pristine Ru(0001), surface Ru atom (bonded to 9 Ru, and to C of the adsorbate; 0.1 Å above the adsorbate-free surface's top heavy atom) beside intact adsorbed hexafluoroacetylacetone (enol), surface concentration Γ = 0.99 nm⁻²
functional: r2SCAN+rVV10
shortest Ru-Ru bond distance: 2.61 Å
d_max(Ru–Ru): 2.77 Å
Ru–C(ads) bond length: 2.19 Å